Calculated properties

PET-OMAD-S (machine-learned potential) gives monoclinic ordered MgHfPt₂Sb₁.₅As₀.₅ [C2] an enthalpy of formation of -0.8 eV per atom.
r²SCAN+SOC predicts that tetragonal Zr₂NbAu [P4/mmm] has an enthalpy of formation of -0.3 eV per atom.